First-principles data

## NdN in P63mc
r2SCAN results
remark: 4f moments left out
net magnetic moment: 0.00 μB/atom
expt.: NdN (NaCl type, Fm-3m): saturation moment per atom 1.55 μB (0 K)

## BiSb3O6 in P213
HSE06 results
net magnetic moment: 0.00 μB/atom

## Ni8Mn4OS11 in P63mc
r2SCAN results
net magnetic moment: 0.00 μB/atom

## Ti3AlC2 in P63/mmc
r2SCAN results
net magnetic moment: 0.00 μB/atom

## Zr-umbite (K2ZrSi3O9·H2O)
r2SCAN results
net magnetic moment: 0.00 μB/atom

## Mo3VN4 in P63mc
r2SCAN results
net magnetic moment: 0.04 μB/atom

## Ni5Ti3O12 in R3
r2SCAN+U results
remark: the magnetic order is undecided
net magnetic moment: 0.20 μB/atom

## W3AlO8 in P-1
r2SCAN+U results
net magnetic moment: 0.00 μB/atom

## Ca2ZnFeSi4O12 in C2
r2SCAN+U results
net magnetic moment: 0.00 μB/atom

## La2WO6 in P31c
r2SCANh results
net magnetic moment: 0.00 μB/atom

## TlAc3La8Po12 in P-3m1
r2SCAN results
net magnetic moment: 0.00 μB/atom

## BiY3N2 in P63/mmc
r2SCAN results
net magnetic moment: 0.00 μB/atom